Computed values

Crystal & Space group & Case & Functional & Remark & Result & experiment \\
\hline
AgTcO4 & I41/a & neutral Ag-on-Tc antisite, 24-atom cell, from the pure elements & r2SCAN & doubtful: it includes the strain energy of another functional's geometry & E_form 11.26 eV & - \\
copper aluminate & Fd-3m & - & LDA & - & largest local magnetic moment (spin contribution) 0.622 μB & - \\
Hf2TiS6 & P-3m1 & neutral Ti-on-Hf antisite, 36-atom cell & PBE+D3(BJ) & - & average outward relaxation of the first-neighbor shell around the defect -0.075 Å; maximum displacement of a host atom from its unrelaxed position 0.077 Å & - \\
Cd2Hg3ZnTe6 & Cm & (010)-oriented surface, 6.7 Å thick layer & r2SCAN & doubtful: it includes the strain energy of another functional's geometry & surface energy per unit area 0.18 J m-2 & - \\
fcc nickel & - & Zn on a lattice site, 1 in every 27 substituted & PBE & doubtful & M_tot per cell 15.46 μB & - \\
Si2CO6 & C2 & N dopant on a C site, 1 in every 4 substituted & LDA & - & calculated largest eigenvalue gap in the neighborhood of the Fermi level 2.203 eV; calculated energy gap between occupied and unoccupied states 0.786 eV & - \\
cubic sodium molybdate & - & Nb dopant on a Mo site, 1 in every 8 substituted & HSE03 & - & calculated largest eigenvalue gap in the neighborhood of the Fermi level 4.699 eV; calculated energy gap between occupied and unoccupied states 0.586 eV; M_tot per cell 1 μB; largest local magnetic moment (spin contribution) 0.230 μB & undoped Na2MoO4 (Fd-3m): optical gap 4.57 eV (absorption edge from [F(R)hv]^2 plot, UV-Vis diffuse reflectance) \\
AgGaNBr & R3m & (11-20) surface, 8.3 Å film & HSE06 & - & electron affinity χ 5.26 eV & - \\
InGaAsP & I212121 & - & PBEsol & - & mean interatomic distance between arsenic and its 4 nearest neighbouring atoms 2.539 Å & - \\
NaLi2TlTe3 & P4/mmm & - & PBEsol & - & formation energy per atom -0.50 eV atom⁻¹ & - \\
InGa2Al3N6 & P3m1 & neutral Al self-interstitial, periodic cell with 48 atoms & PBEsol & - & calculated largest eigenvalue gap in the neighborhood of the Fermi level 0.536 eV; calculated energy gap between occupied and unoccupied states 0.000 eV & - \\
Cd2ZnSSe2 & I-4m2 & neutral S self-interstitial, 30-atom supercell, referenced to the pure elements & PBEsol & doubtful: it includes the strain energy of another functional's geometry & E_form 1.38 eV & - \\
Sn2GeSi & P3m1 & - & GFN1-xTB (tight binding) & - & bulk modulus B 57 GPa & - \\
GaAlN2 & P3m1 & (11-20)-oriented surface, 7.9 Å thick layer & HSE06@PBE & - & calculated E_gap 3.28 eV & - \\
NbWSe4 & P-6m2 & Sb dopant on a Se site (next to 3 Nb), 1 in every 16 substituted & GFN1-xTB (tight binding) & - & N(E) within ~0.4 eV of E_F 0.606 states/eV per atom & - \\
MgSnAs2 & - & (11-20)-oriented film, ≈9-Å-thick layer with the outermost As substituted by Bi, indices in the ordered crystal's lattice basis & PBE+D3(BJ) & - & ionisation energy 4.70 eV & - \\
SbTaS2Se2 & P-6m2 & neutral S-on-Se antisite defect, 24-atom supercell, referenced to the pure elements & PET-OMat-S (machine-learned potential) & doubtful: it includes the strain energy of another functional's geometry & E_form -0.36 eV & - \\
InAl2N3 & P21 & - & PBE & - & a 3.256 Å; b 5.274 Å; c lattice constant 8.723 Å & - \\
hafnium mononitride & P63/mmc & (10-10)-oriented surface, 10.8 Å thick layer & PBE & - & N(E) within ~0.2 eV of E_F 0.378 states/eV per atom & - \\
orthorhombic palladium diselenide & Pbca & neutral Pd-site vacancy, periodic cell with 24 atoms & rVV10 & - & N(E) within ~0.4 eV of E_F 0.592 states/eV per atom & - \\
SnSi4C5 & P3m1 & neutral Si vacancy (site 3 of 4), 30-atom cell & rev-vdW-DF2 & doubtful: the moment doesn't fit the electron count, so bands are partly filled on this k-mesh & calculated largest eigenvalue gap in the neighborhood of the Fermi level 0.594 eV; calculated energy gap between occupied and unoccupied states 0.000 eV & - \\
SnSi2Ge3 & Cm & (010)-oriented surface, hydrogen-terminated film, 4.0 Å thick & PBEsol & - & electron affinity χ 3.03 eV & - \\
barium tellurate & I41/a & - & PBE & doubtful & mean interatomic distance between tellurium and its 4 nearest neighbouring atoms 1.837 Å & - \\
FeW3 & Fm-3m & (110)-oriented surface, 8.7 Å thick layer & PBEsol & - & N(E) within ~0.2 eV of E_F 1.036 states/eV per atom; spin polarization near the Fermi level 1.20 %; largest local magnetic moment (spin contribution) 1.978 μB & - \\
Hf2Ti2CN3 & R3m & neutral Ti-site vacancy (next to 3 C and 3 N), 32-atom supercell, referenced to the pure elements & PET-OMat-S (machine-learned potential) & - & E_form 4.92 eV & - \\
rock-salt tin arsenide & Fm-3m & P dopant on an As site, 1 in every 16 substituted & r2SCAN & - & N(E) within ~0.4 eV of E_F 0.334 states/eV per atom & - \\
L12 ZnPt3 & Pm-3m & (111) surface, 6.8 Å film & PBE & - & electron work function 5.17 eV & - \\
Ga2NP & P3m1 & (11-20) surface, 7.0 Å film & vdW-DF-C09 & - & calculated E_gap 1.14 eV & - \\
wurtzite ZnS & P63mc & (10-10) surface, 10.0 Å film & PBE0@PBE & - & electron affinity χ 3.12 eV & ZnS (zincblende, F-43m): electron affinity 3.9 eV \\
tetragonal silicon disulfide & I-42d & (110)-oriented surface, 11.7 Å thick layer & PBEsol & - & calculated E_gap 2.39 eV & - \\
Se & P3121 & - & r2SCAN+D3(BJ) & - & hole eff. mass (directional harmonic avg.) 0.252 m0 & hole mass 1.4 m_e (trigonal, density-of-states) \\
Ta2WMo & Immm & (010) surface, 9.2 Å film & EAM (force field) & - & surface energy per unit area 2.20 J m-2 & - \\